Calculated properties

At the DFT (r2SCAN) level, the neutral point defect V_In in Rh₂ZnIn₂ [P4/mbm] (30-atom cell, chemical potentials of the pure elements) (remark: doubtful) shows an E_f of 1.86 eV. At the LDA (VWN) level, Nb₂WSi₆ [C222] shows an average DOS within approximately ±0.4 eV of the Fermi level of 0.308 states/eV per atom.